1. stannite-type CuZn2InSe4: r²SCAN+rVV10 with independent particles and HSE06's gap spread of the absorption onset energy E_onset between polarisations 0.10 eV, ion-clamped dielectric constant within the independent-particle approximation (IPA) 7.15, theoretical maximum solar cell efficiency for a film 500 nm thick 30.5 %, optical absorption coefficient α at 589 nm 5.54 per μm
2. ZnMnFe4O8 (space group F-43m): r²SCAN+U with independent particles and r²SCAN+U's gap spread of the absorption onset energy E_onset between polarisations 0.00 eV, ion-clamped dielectric constant within the independent-particle approximation (IPA) 5.48, optical absorption coefficient α at 589 nm 4.30 per μm, theoretical maximum solar cell efficiency for a film 50 nm thick 8.9 %
3. wurtzite-stannite copper zinc germanium sulfide: r²SCAN+rVV10 with independent particles and HSE06's gap spread of the absorption onset energy E_onset between polarisations 0.21 eV, ion-clamped dielectric constant within the independent-particle approximation (IPA) 6.98, theoretical maximum solar cell efficiency for a film 500 nm thick 22.6 %, optical absorption coefficient α at 589 nm 2.73 per μm [experimental value: Cu2ZnGeS4 (phase not stated): electronic permittivity = 6.3 (Sellmeier extrapolation to infinite wavelength, spectroscopic ellipsometry)]
4. K2ZnO2 (space group Ibam), gap: HSE06, wavelength: 589, thickness: 500: r²SCAN with independent particles and HSE06's gap spread of the absorption onset energy E_onset between polarisations 0.27 eV, optical absorption coefficient α at 589 nm 0.00 per μm, theoretical maximum solar cell efficiency for a film 500 nm thick 0.3 %, ion-clamped dielectric constant within the independent-particle approximation (IPA) 2.99, Abbe value 27.0